compound & symmetry & theory & remark & ΔE_mix vs. Fm-3m HfN and Fm-3m TiN [meV/atom] \\
\hline
Hf2TiN3 & Immm & DFT (PBE) & doubtful: it includes the strain energy of another functional's geometry & 2.259 \\
HfTiN2 & P4/mmm & DFT (LDA) & doubtful: it includes the strain energy of another functional's geometry & 36.37 \\